With ωB97M-V//r2SCAN+rVV10, we obtain for BCl3 adsorbed on amorphous SiO₂ surface with an OH density of 4.1 nm⁻² (1.45 nm² supercell) (remark: not checked against measurements; one patch of a glass that a learned potential made; the slab has a lower form) a non-dissociative adsorption energy (negative if bound) of -0.80 eV.